Calculated properties

Al2Y (Fd-3m), V_Y defect by RPBE + dilute-defect thermodynamics with r2SCAN vibrations (remark: the same calculation in r2SCAN missed its lab check on diffusion in compounds) -> base-10 logarithm of the equilibrium number of defects per lattice site at 400 °C in the stoichiometric compound -12.2, log10 ceq (per lattice site) at 400 °C, Al-rich by 0.2 at.% -6.8, log10 ceq (per lattice site) at 400 °C, Y-rich by 0.2 at.% -17.7
Al5W (P6322), W on Al's site, site of multiplicity 2 and symmetry 3.2, lowest such form found by RPBE + dilute-defect thermodynamics with r2SCAN vibrations (remark: not checked against measurements) -> base-10 logarithm of the equilibrium number of defects per lattice site at 400 °C in the stoichiometric compound -11.2, log10 ceq (per lattice site) at 400 °C, Al-rich by 0.2 at.% -18.0, log10 ceq (per lattice site) at 400 °C, W-rich by 0.2 at.% -2.8